* ordered Hg0.75Zn0.25S0.75Se0.25 (#156): DFT (PBEsol) B_0 59 GPa